Computed values

carbon ditelluride (space group Pbcn), +1.6% isotropic strain within the (001) plane by HSEsol (remark: doubtful) => electron band mass 0.76 mₑ
Ti3SSe5 (space group Cm), on the lattice of Sn3SSe5 by r2SCAN+D3(BJ) => computed minimum direct energy gap 0.344 eV